Compound, Symmetry, Case, Method, Remark, Rigid decohesion energy at an opening of 0.25 Å [J m⁻²], Rigid decohesion energy at an opening of 0.45 Å [J m⁻²], Rigid decohesion energy at an opening of 0.54 Å [J m⁻²], Rigid decohesion energy at an opening of 0.65 Å [J m⁻²], Rigid decohesion energy at an opening of 0.9 Å [J m⁻²], Rigid decohesion energy at an opening of 1.4 Å [J m⁻²]
hexagonal ruthenium, "P6_3/mmc, No. 194", "cleavage fracture on a (0001) plane decorated with Al_Ru substitutional defects, Al areal density 7.9 nm⁻², i.e. 1 per 2 in-plane primitive cells, uncharged cell, interlayer spacing 2.13 Å at the cut", r2SCAN, r2SCAN probably overstates the clean faces' magnetism, 0.397, 1.010, 1.310, 1.676, 2.446, 3.544